Simulation summary

Task: estimate the r²SCAN on HSE06 geometries result for B on Mg's site next to Na on Mg's site in MgO (Fm-3m) (charge +1, spin 1/2, about C1 symmetry, nucleus: O with 6 Mg at 2.10 to 2.17 Å, 2.68 Å from the atom with the most spin).
Answer: quadrupole coupling eQVzz/h of ¹⁷O -2.68 MHz and net spin on the atom (in its Voronoi cell) 0.148 electrons

Q: What does r²SCAN+rVV10//rev-vdW-DF2 give for F atom transfer from adsorbed Al(CH3)F to the Al-terminated NiAl(100) surface, leaving Al(CH3)* (remark: this method puts whole depositions too far uphill)?
A: The reaction energy (each species adsorbed separately) is -0.36 eV.

Task: estimate the DD-r²SCAN result for the Ti-In pair (Ti_Hf–In_Hf) in monoclinic hafnium oxide (most favourable atomic arrangement for each defect charge) (remark: the pair may not be bound; not checked against measurements).
Answer: relaxation volume (charge -2, Fermi level at the valence band top) 4.3 Å³ and relaxation volume (charge -2, Fermi level at the conduction band bottom) 1.8 Å³

Task: estimate the HSE06 ΔSCF on r²SCAN geometries result for an O atom (neighbours Ga at 1.91 Å (which has 4 O), In at 2.10 Å (5 O), In at 2.17 Å (6 O), Zn at 2.19 Å (5 O); 2.64 Å from the defect) at an O vacancy holding one H (charge -1; as H on metal; the missing O was bonded to 1 In, 2 Ga and 1 Zn; nearest metals Ga at 1.6 Å, Ga at 1.8 Å, Zn at 2.5 Å, In at 2.8 Å and Ga at 3.3 Å) in amorphous phase of In-Ga-Zn-O with 2:3:1 cation stoichiometry (remark: not checked against measurements; a learned potential made the glass; metals trap two of the electrons, and in HSE06 such forms are almost never as stable as charge +1; without the cell's charged background, about 0.2 eV higher per unit of positive charge).
Answer: core-level O 1s binding-energy shift (relative to its element's mean in the defect-free film) -0.93 eV

Task: estimate the HISS + one-dimensional multiphonon theory with HSE06 coupling result for the Ti-Mg pair (Ti_Si–Mg_Si) in β-silicon nitride (#176) (μ_tot(q = 0) = 0 μB, μ_tot(q = -1) = 1 μB, q = -1 in a metastable atomic configuration) (remark: one vibration describes it poorly; the carrier changes its orbital on the way; other routes probably dominate; such values missed their lab check badly, and real capture can be far faster).
Answer: direct multiphonon capture cross-section at 300 K (hole capture at charge -1) 1.3e-17 cm²

Q: What does HSE06-D3(BJ) on r²SCAN+rVV10 geometries give for a parallel bilayer of H-WTe2 on ZrS2 midway between AbC AbA and AbC BcB stacking (stacking order: bottom → top, anions: uppercase, in-plane lattices: strained to match) (remark: not checked against measurements; rough, as the gap is nearly or fully closed)?
A: The electrostatic potential step (vacuum above minus below) is 177.5 mV.

Task: estimate the r2SCAN result for a Ga atom (bonded to 4 O; 3.14 Å from the defect) at an O vacancy holding one H (charge -1; as H on metal; the missing O was bonded to 2 In and 1 Ga; nearest metals Ga at 2.0 Å, In at 2.4 Å, In at 2.4 Å, Zn at 3.1 Å and Ga at 3.1 Å) in amorphous phase of In-Ga-Zn-O with 2:1:3 cation stoichiometry (remark: such values missed their lab check; a learned potential made the glass; it may ionize in a larger cell; metals trap two of the electrons, and in HSE06 such forms are almost never as stable as charge +1; includes a lasting rearrangement of the glass).
Answer: quadrupole coupling C_Q of ⁷¹Ga 26.9 MHz and field-gradient asymmetry η 0.25

Q: What does r2SCAN give for an O atom (bonded to 4 In; 2.74 Å from the defect) at an O vacancy holding two H (charge +2; as one H on metal and a hydroxyl; the missing O was bonded to 4 In; nearest metals In at 2.0 Å, In at 2.3 Å, In at 2.4 Å, In at 2.9 Å and In at 4.0 Å) in amorphous In2O3 (remark: such values missed their lab check; a learned potential made the glass)?
A: The quadrupole coupling C_Q of ¹⁷O is 1.89 MHz and the field-gradient asymmetry η is 0.76.

Task: estimate the PBEsol on r²SCAN geometries result for Bi diffusion by exchange with a vacancy in Ta2AlC (#194) (on the Al sublattice, in a pair with one Al vacancy) (remark: the same calculation in r2SCAN missed its lab check; may not be converged with the cell's size).
Answer: activation energy of diffusion at a fixed vacancy concentration 0.19 eV

Task: estimate the DD-PBE0 result for diffusion of the O vacancy along the (100) twin boundary in monoclinic ZrO2 (charge +2) (remark: the same calculation in r2SCAN missed its lab check; no finite-size charge correction).
Answer: migration barrier (along [010]) 0.89 eV, migration barrier (along [001]) 0.74 eV and migration barrier in the easiest direction minus the bulk's 0.00 eV

Q: What does HSE06 ΔSCF on r²SCAN geometries give for an In atom (with a share of the trapped electrons; neighbours O at 2.13 and 2.17 Å; nearest metal Ga at 2.98 Å; 1.79 Å from the defect) at an O vacancy (charge 0; the missing O was bonded to 2 In and 2 Ga; nearest metals In at 1.8 Å, Ga at 2.1 Å, Ga at 2.1 Å, In at 2.6 Å and Ga at 3.3 Å) in amorphous In-Ga mixed oxide with a molar In-to-Ga ratio of 1:2 (remark: not checked against measurements; a learned potential made the glass)?
A: The core-level In 3d binding-energy shift (relative to its element's mean in the defect-free film) is -0.34 eV.

Q: What does LDA on r²SCAN+rVV10 geometries give for free-standing Al2O3(001) (θ parent phase, C2/m, thickness of 6 cation layers) (indexed to lattice parameters 11.8, 2.9 and 5.6 Å, clean slab with relaxed in-plane lattice vectors, areas of the bulk-truncated slab) (remark: not checked against measurements)?
A: The surface energy (mean of both faces) is 2.1 J/m2.

Task: estimate the LDA result for rock salt Zn0.67Mg0.33O with Se on 4.17% of the anion sites (fully relaxed, single Zn32Mg16O46Se2 SQS) (remark: the same calculation in r2SCAN+rVV10 missed its lab check).
Answer: energy relative to the wurtzite phase 110.8 meV per formula unit

Q: What does RPBE ΔSCF on r²SCAN+rVV10 geometries give for a C atom (in C6H6, which has no bond to the surface; bonded to H and 2 C; one of 6 alike) of reacted (benzene)(1,3-cyclohexadiene)ruthenium (split into C6H8Ru (on O and Ru) and C6H6 (with no bond to the surface)) on Ru(0001), with a quarter layer of O in hcp hollows (2×2) (coverage 0.99 per nm²) (remark: its lab check passed, but had no case like this; other products may be lower; a charge-transfer final state, so the main line may lie higher)?
A: The core-level C 1s binding energy (from the Fermi level, calibrated to one measured line) is 284.17 eV.

Q: What does r²SCAN+rVV10 give for a freestanding (211)-oriented antipolar Pbca Hf0.5Zr0.5O2 thin film with a thickness of 5 cation layers (indices based on a 10.0 × 5.2 × 5.1 Å unit cell, alternating Hf/Zr layers, 4 substitution(s) of 2 F for one O per 90 Å² on each side) (remark: not checked against measurements)?
A: The mean bond length of F bound to 1 cation (at the face with the lower vacuum level) is 1.91 Å, the mean Bader charge of F bound to 1 cation (at the face with the lower vacuum level) is -0.69 e, the mean bond length of F bound to 2 cations (at the face with the lower vacuum level) is 2.15 Å, the mean Bader charge of F bound to 2 cations (at the face with the lower vacuum level) is -0.76 e, the mean bond length of F bound to 3 cations (at the face with the lower vacuum level) is 2.30 Å and the mean Bader charge of F bound to 3 cations (at the face with the lower vacuum level) is -0.80 e.

Task: estimate the HSE06 result for a P vacancy with added H near the interface of pseudomorphic In0.5Ga0.5As on InP(001) (2.3 Å into the InP from interface 1) (remark: one site in one model).
Answer: net spin moment (charge state +2) 0.00 μB, length of the H atom's shortest bond, to In (charge state +2) 2.039 Å and intrinsic atomic orbital (IAO) charge of the H atom (charge state +2) -0.18 e

Task: estimate the HSE06 result for a Si vacancy near the Si4O5N2/Si(001) interface (Δz = 0.6 Å into Si from interface 2, bonded to 2 O, 2 Si) (remark: one site in one model; a metastable level; a nearby site is lower; a lower state of another sort isn't counted; the defect moves or rebonds away from this site; includes a wider rearrangement of the stack; its rebonding leaves an atom further out short of a bond; this method missed its lab check).
Answer: transition level above valence band of Si (0/-1) 1.10 eV, transition level below conduction band of Si (0/-1) 0.02 eV, transition level above valence band of amorphous Si4O5N2 (0/-1) 3.31 eV, transition level below conduction band of amorphous Si4O5N2 (0/-1) 2.69 eV, transition level above valence band of Si (-1/-2) 0.99 eV and transition level below conduction band of Si (-1/-2) 0.13 eV

Task: estimate the r²SCAN on HSE06 geometries result for a B-on-N antisite in h-boron nitride (#194) (at the measured lattice, charge +1, spin 1/2, about C1 symmetry, nucleus: B with 3 N at 1.44 to 1.46 Å, 3.83 Å from the atom with the most spin) (remark: the state is in doubt).
Answer: quadrupole coupling eQVzz/h of ¹¹B 3.68 MHz and net spin on the atom (in its Voronoi cell) 0.014 electrons

Q: What does LAK on r²SCAN geometries give for an In atom (bonded to 5 O; 3.59 Å from the defect) at an O vacancy (charge +2; the missing O was bonded to 2 In and 1 Ga; nearest metals Ga at 1.3 Å, In at 2.4 Å, In at 2.5 Å, Zn at 2.9 Å and In at 3.3 Å) in amorphous phase of In-Ga-Zn-O with 10:1:1 cation stoichiometry (remark: such values missed their lab check, which had only other elements; a learned potential made the glass; includes a lasting rearrangement of the glass)?
A: The quadrupole coupling C_Q of ¹¹⁵In is 191 MHz.

Q: What does RPBE//rev-vdW-DF2 give for F transfer to the surface (WF6* → WF5* + F*) on the Si-terminated (112) slab of tetragonal WSi2 with a preadsorbed I layer of 4.8 atoms nm⁻² (cell cross-section 1.24 nm^2) (remark: the surface itself rearranges; the layer rearranges into a higher form than its reference, and a lower one may exist; the barrier may be far too high, as the top wasn't joined to the reactant; no saddle, as the path falls straight to the products)?
A: The energy of the proposed path's top relative to the gas-phase reactant is 1.74 eV.

Q: What does r2SCAN give for substitutional Ga on the Si site at the Si-core vacancy-type Frank partial in silicon carbide (#186) (4H polytype, b = 1/4[0001], ξ along ⟨11-20⟩, faulted (0001) plane, lowest-energy core among those searched, 12.3 Å line length per defect)?
A: The distance from Ga to its nearest atom (in the bulk, charge -1) is 2.00 Å and the Löwdin charge of Ga (in the bulk, charge -1) is 0.53 e.

Q: What does r2SCAN give for O on F's site next to a vacancy of F in CaF2 (Fm-3m) (charge -1, C2v symmetry, local vibrational mode: the 3rd highest of 3) (remark: may lie within the host's longitudinal optical band)?
A: The share of the mode's kinetic energy (on the defect's O) is 0.50, the share of the mode's kinetic energy (on a Ca 2.21 Å from the defect's O, the higher in share of 2 such) is 0.04, the share of the mode's kinetic energy (on a Ca 2.21 Å from the defect's O, the lower in share of 2 such) is 0.04 and the angle of the motion from a ⟨100⟩ direction (for the defect's O) is 1 degrees.

Task: estimate the HSE06 ΔSCF result for an O atom (bonded to 4 Hf at 2.06 to 2.26 Å; 2.6 Å from the defect's centre; 2.4 Å into the monoclinic HfO2 from the interface) at an O vacancy (charge -2; 3.5 Å into the monoclinic HfO2 from the interface) in a stack of amorphous SiO2 with a monoclinic HfO2(001) overlayer (remark: atoms' shifts narrowly missed their lab check; one small model of the interface).
Answer: core-level O 1s binding-energy shift (relative to the mean line inside the monoclinic HfO2 without the defect) 0.11 eV

Q: What does transition-state theory on RPBE//r²SCAN+rVV10 give for the ligand transfer F* + CCl4 → Cl* + CFCl3, which hands Cl to the added Al atom (originally bonded to 5 F) on α-AlF3(01-12) carrying one AlF3 adspecies (1.92 nm^2 surface supercell) (remark: r2SCAN+rVV10 missed its lab check on barriers; a higher saddle may lie on the way; the barrier may be largely the molecule's release from another site; the products lie above the transition state)?
A: The log10 of the rate of crossing the barrier in s⁻¹ (from the gas at 1 Torr, per free site, 150 °C) is -12.7, the log10 of the rate of crossing the barrier in s⁻¹ (from the gas at 1 Torr, per free site, 250 °C) is -9.9 and the log10 of the rate of crossing the barrier in s⁻¹ (from the gas at 1 Torr, per free site, 350 °C) is -7.9.

Task: estimate the HISS result for Ge dangling bond with three Ge back-bonds in the presence of added OH, near the GeO2/Ge(001) interface (at a depth of 1.5 Å in the Ge from interface 2) (remark: one site in one model; the site was built around H, so may be tight; a lower structure may be missing; not checked against measurements).
Answer: binding energy (positive if bound) relative to a free OH radical (charge 0 before and after) 3.72 eV, binding energy (positive if bound) relative to a free OH radical (Fermi level at the VBM of Ge) 3.72 eV, binding energy (positive if bound) relative to a free OH radical (Fermi level at mid-gap of Ge) 3.53 eV and binding energy (positive if bound) relative to a free OH radical (Fermi level at the CBM of Ge) 3.06 eV

Q: What does r2SCAN give for the Al-for-Si substitution at the coincidence interface of Ru(0001) on tetragonal MoSi2(110) (lowest-energy site, 1 solute per 1.24 nm², 7:19 coincidence of surface cells, 4.2° rotation, Ru strained 1.6% and 1.3%) (remark: an idealized interface, with no sites tried inside the Ru)?
A: The shortest Al-Si distance from the solute is 2.51 Å, the shortest Al-Ru distance from the solute is 2.53 Å, the shortest Al-Mo distance from the solute is 2.62 Å, the Bader charge of the Al solute is 2.00 e and the Voronoi volume of the Al solute is 13.7 Å³.

Q: What does LAK + Landauer transport give for N at the Σ7 (321)[-111] symmetric tilt grain boundary in fcc Ir (interstitial, 1.21 solute atoms per nm²) (remark: the same calculation in r2SCAN missed its lab check on pure metals' clean boundaries; may not be converged)?
A: The specific resistance added to the clean boundary's is -0.042 fΩ m², the specific resistance is 0.775 fΩ m², the mean electron reflection probability is 60.4 % and the Landauer conductance per area is 0.7799 ×10¹⁵ S/m².

Q: What does PBEsol give for a lone Rh ad-atom on Pd(100)?
A: The distance to the nearest Pd atom (at its lowest site) is 2.51 Å, the height above the clean surface's outermost atom (at its lowest site) is 1.54 Å, the Bader charge (at its lowest site) is 0.10 e and the magnitude of its Hirshfeld spin moment (at its lowest site) is 1.03 μB.

Task: estimate the HSE06 ΔSCF on r²SCAN+rVV10 geometries result for a Ti atom (in C9H21O3Ti; bonded to 3 O, and to O of the surface) of the adsorbed product of the step O-H* + Ti(OiPr)4 → O-Ti(OiPr)3* + iPrOH on hydroxylated wurtzite ZnO(10-10), with 3.0 terminal OH, 3.0 bridging OH and 3.0 H2O per nm² (coverage 0.75 per nm²) (remark: its lab check passed, but had no case like this; its calibration, in a metal, may not carry over; the product may have lower forms; less sure, as electrons probably drifted into a level that the hole pulls down; less sure for a transition metal in a compound).
Answer: core-level Ti 2p3/2 binding energy (from the vacuum level of the adsorbate-free surface, calibrated to one measured line) 461.56 eV

Q: What does harmonic transition-state theory on r²SCAN+rVV10//rev-vdW-DF2 give for the surface reaction CH3CH2I_ads → CH2CH2I_ads + H_ads on Mo(110) with 1.8 × 10¹⁴ cm⁻² of preadsorbed CH2CHCHCH2 (cell cross-section 1.12 nm^2) (remark: the same calculation in rev-vdW-DF2 missed its lab check on clean surfaces' barriers; an adsorbed state may be short-lived; the layer has a lower arrangement that the search missed; the saddle is mainly another motion than the bond's breaking; further bonds break past the saddle)?
A: The log10 of the backward rate constant in s⁻¹ (300 °C, per site at unit coverages) is 6.1.

Task: estimate the PBEsol ΔSCF on r²SCAN+rVV10 geometries result for a surface In atom (bonded to 3 P, and to O of the adsorbate; 0.5 Å below the adsorbate-free surface's top heavy atom) beside intact adsorbed H2O2 on clean InP(110) (surface concentration Γ = 0.68 nm⁻²) (remark: its lab check passed, but had no case like this; at best metastable, as a reacted form is lower).
Answer: core-level In 3d5/2 binding-energy shift (relative to the substrate's own line) 0.13 eV

Task: estimate the r²SCAN+rVV10 result for the band of the Si-O stretch of OH bonded to Si (mixed with the bend of OH bonded to Si; motion of the slab's own bonds; one mode per cell) at the reacting site before the step O-MoCl3(OH)* + H2O → O-MoCl2(OH)2* + HCl (earlier: MoCl5 binds at O-H and loses Cl as HCl, then H2O replaces the grafted group's Cl with OH, releasing HCl) on α-cristobalite SiO2(101) with 4.9 single silanols per nm² (1.6 nm² cell).
Answer: mean length of the stretching bonds 1.623 Å, Cartesian force constant between the bond's two atoms (along the bond) 27.2 eV/Å² and share of the named motion in the band 57 %